* TiCoRhSi in F4̄3m, No. 216: r²SCAN+rVV10 formation energy -0.79 eV/atom
* Li₃NiMn₂O₆ in C2, No. 5: r²SCAN+U density 4.59 g/cm³